Ru2MnAl (Fm-3m) was studied in DFT-r2SCAN, where its atomic volume equals 13.1 Å^3/atom.
Within r²SCAN+U, Al4V2O9 (P-3c1) (remark: without LO-TO splitting) is found to have an ω_max(Γ) of 813 cm^-1.